First-principles data

r²SCAN+rVV10 predicts that the reaction Al-O + H2 → Al-H + H-O of one molecule with one Al-O bond in amorphous Al2O3 (at one 1.83 Å bond picked as typical, with the attacked Al bonded to 5 O, and the leaving O to 3 Al at angles of 98° and 107° to the bond, with the molecule beside it, before it reacts) (remark: a learned potential made the glass) has a distance of the departing oxygen atom from the attacked aluminum atom of 1.86 angstrom, a distance between the attacked Al and the attacking H of the molecule of 2.44 angstrom, a d(H_attacking–H_transferred) of 0.75 angstrom and a leaving O–transferred H separation of 1.88 angstrom.
r²SCAN+rVV10 gives the reaction Al-O + H2O → Al-OH + H-O of one molecule with one Al-O bond in amorphous Al2SiO5 network (at one 1.7 Å bond picked for a low transition state and for a low product, with the attacked Al bonded to 4 O, and the leaving O to 2 Al at an angle of 126° to the bond, with the molecule beside it, before it reacts) (remark: a learned potential made the glass; other bonds change too) a distance of the departing oxygen atom from the attacked aluminum atom of 1.73 angstrom, an Al···O separation of the attacked centre and the guest molecule's O of 2.89 angstrom, an internuclear distance r from the transferred H to the O of the attacking molecule of 1.03 angstrom and a leaving O–transferred H separation of 1.55 angstrom.